hexagonal Pt2Ge(10-10)/tetragonal ScVO4(101)
functional: r2SCAN+rVV10
remark: this method failed a lab check: work of separation
W_sep: 0.810 J m-2

F-43m ZnTe(111)B on R-3m Bi2Se3(0001)
functional: r2SCAN+rVV10
W_sep: 0.228 J m-2
shortest nearest-neighbor distance across the interface: 3.77 Å
interfacial dipole shift: -0.144 eV

I4/mmm In(101) on P63/mmc Hf(0001)
functional: r2SCAN+rVV10
W_sep: 2.74 J m-2
shortest nearest-neighbor distance across the interface: 3.08 Å
contact potential difference Φ(In) − Φ(Hf): -0.668 eV

tetragonal VNi3(101)/tetragonal MnIr(110)
functional: r2SCAN+rVV10
W_sep: 5.29 J m-2
shortest nearest-neighbor distance across the interface: 2.26 Å
contact potential difference Φ(VNi3) − Φ(MnIr): -0.129 eV

D0a Cu3Al(100)/m-LaVO4(011)
functional: r2SCAN+rVV10
remark: this method failed a lab check: work of separation
W_sep: 0.708 J m-2

Pnma CaTiO3(001) on Amm2 KNbO3(010)
functional: r2SCAN+rVV10
W_sep: 2.38 J m-2
shortest nearest-neighbor distance across the interface: 2.06 Å

R-3m Ba2NF(10-14) on P42/mnm SnO2(100)
functional: r2SCAN+rVV10
W_sep: 1.03 J m-2
shortest nearest-neighbor distance across the interface: 2.69 Å
interfacial dipole shift: -3.38 eV

rhombohedral ZnPtF6(01-12)/hexagonal ZnO(10-10)
functional: r2SCAN+rVV10
W_sep: 0.787 J m-2
shortest nearest-neighbor distance across the interface: 1.97 Å
interfacial dipole shift: 1.95 eV